Calculations on GaGeSb (R-3m) with DFT (PBEsol) yield an average DOS within approximately ±0.2 eV of the Fermi level of 0.116 states/eV per atom, a GH of 30.12 GPa, a VRH Young's modulus of 76.34 GPa, a C11 of 94.35 GPa, a C12 of 35.22 GPa and a C13 of 29.42 GPa.

With hybrid DFT (HSE06), we obtain for body-centered cubic V (+1.5% uniaxial deformation along [111], cell otherwise fixed) an average DOS within approximately ±0.2 eV of the Fermi level of 1.342 states/eV per atom and an average Fermi velocity of 5.123 10⁵ m/s.

Calculations on MnV3Zr2 (R-3m) with r2SCAN+rVV10 yield an average DOS within approximately ±0.2 eV of the Fermi level of 1.062 states/eV per atom.

With hybrid DFT (HSE06), we obtain for AsNbSb2Ta2 (Amm2) an average DOS within approximately ±0.2 eV of the Fermi level of 0.154 states/eV per atom, a GH of 91.57 GPa, a VRH Young's modulus of 229.6 GPa, a Poisson's ratio (Voigt–Reuss–Hill average) of 0.254, a longitudinal sound velocity vl (polycrystalline) of 5.043 km/s and an isotropic aggregate VS of 2.898 km/s.

With vdW-DF-cx, we obtain for MgPt2Si2Sr (P-3m1) an average DOS within approximately ±0.2 eV of the Fermi level of 0.388 states/eV per atom.

Calculations on AgCd (P4/nmm) (with the lattice vectors of AuAg) with r2SCAN+D4 yield an average DOS within approximately ±0.2 eV of the Fermi level of 0.255 states/eV per atom and an average Fermi velocity of 12.48 10⁵ m/s.

Calculations on Au2InSb (R-3m) with DFT (PBEsol) yield an average DOS within approximately ±0.2 eV of the Fermi level of 0.435 states/eV per atom and an average Fermi velocity of 11.08 10⁵ m/s.

With rMS-RPBEl, we obtain for P2TiY (R-3m) an average DOS within approximately ±0.2 eV of the Fermi level of 0.529 states/eV per atom and an average Fermi velocity of 4.308 10⁵ m/s.

With r2SCAN+SOC, we obtain for RuTaW (Amm2) an average DOS within approximately ±0.2 eV of the Fermi level of 0.773 states/eV per atom.

In the lab, CrTe (P63/mmc) shows an ordered moment of 2.45 μB (NiAs type, for Cr). With DFT (LDA), we obtain for NiAs-type CrTe (P63/mmc) an average DOS within approximately ±0.2 eV of the Fermi level of 0.800 states/eV per atom, an average Fermi velocity of 3.464 10⁵ m/s, a spin polarisation in the vicinity of the Fermi level of 5.16 % and a maximum local spin moment of 2.750 μB.

Calculations on Ag5Ni (Cmmm) (+1.5% biaxial strain in (001), no Poisson relaxation) with LDA (VWN) yield an average DOS within approximately ±0.2 eV of the Fermi level of 0.400 states/eV per atom.

Calculations on HfP2V3 (I4mm) (under biaxial strain of -0.75% in the (110) plane) with MS-B86bl yield an average DOS within approximately ±0.2 eV of the Fermi level of 0.700 states/eV per atom, an energy difference ΔE with respect to the unstrained lattice of 2.445 meV per atom and a ⟨σ∥⟩ (tension positive) of -3.547 GPa.

With TPSS, we obtain for PtRh3 (P4/mmm) an average DOS within approximately ±0.2 eV of the Fermi level of 1.381 states/eV per atom and an average Fermi velocity of 4.036 10⁵ m/s.

Calculations on CHfZr (Pmn21) (with the lattice vectors of HfTiC) with DFT (r2SCAN) yield an average DOS within approximately ±0.2 eV of the Fermi level of 0.578 states/eV per atom and a (ρλ)_avg over directions of 11.68 10⁻¹⁶ Ω m².

Calculations on Ge2MoNi2Pd (P4mm) with rMS-RPBEl yield an average DOS within approximately ±0.2 eV of the Fermi level of 0.825 states/eV per atom.

Calculations on Zr2CuZn (P4/mmm) (on the lattice of Zr2AuZn) with hybrid DFT (HSE06) yield an average DOS within approximately ±0.2 eV of the Fermi level of 0.765 states/eV per atom and an average Fermi velocity of 3.775 10⁵ m/s.

Calculations on NiPt2Ta (I-4m2) with r2SCAN+SOC yield an average DOS within approximately ±0.2 eV of the Fermi level of 0.370 states/eV per atom and an average Fermi velocity of 4.854 10⁵ m/s.

With r2SCAN+SOC, we obtain for TiNbWRu (Pmmm) an average DOS within approximately ±0.2 eV of the Fermi level of 0.549 states/eV per atom and an average Fermi velocity of 4.767 10⁵ m/s.

With DFT (LDA), we obtain for AlGeZn3 (P63mc) (remark: doubtful: the k-mesh, or the interpolation on it, may be too coarse) an average DOS within approximately ±0.2 eV of the Fermi level of 0.295 states/eV per atom.

Calculations on NbTi2Mo (Fm-3m) with DFT (PBEsol) yield an average DOS within approximately ±0.2 eV of the Fermi level of 1.797 states/eV per atom, an average Fermi velocity of 4.003 10⁵ m/s, a Drude plasma energy ħω_p averaged over directions of 7.872 eV and a (ρλ)_avg over directions of 3.891 10⁻¹⁶ Ω m².

With BLYP, we obtain for GeLaRu (P4/nmm) an average DOS within approximately ±0.2 eV of the Fermi level of 0.860 states/eV per atom.

Calculations on Al3AsInN3 (R3m) (under biaxial strain of +1.5% in the (0001) plane) with DFT (PBEsol) yield an average DOS within approximately ±0.2 eV of the Fermi level of 0.147 states/eV per atom and a ⟨σ∥⟩ (tension positive) of 2.556 GPa.

Calculations on Ga3PSb2 (P3m1) with optB86b-vdW yield an average DOS within approximately ±0.2 eV of the Fermi level of 0.050 states/eV per atom.

When CoFe (Pm-3m) is measured, the ordered moment is 2.8 μB (for Fe, ordered alloy, approximate, neutron diffraction and magnetization). With hybrid DFT (HSE06), we obtain for CoFe (Amm2) (remark: doubtful: it relaxed to a cell whose proportions differ from the given one's by over 8%) an average DOS within approximately ±0.2 eV of the Fermi level of 0.274 states/eV per atom, a spin polarisation in the vicinity of the Fermi level of -21.88 % and a maximum local spin moment of 3.257 μB.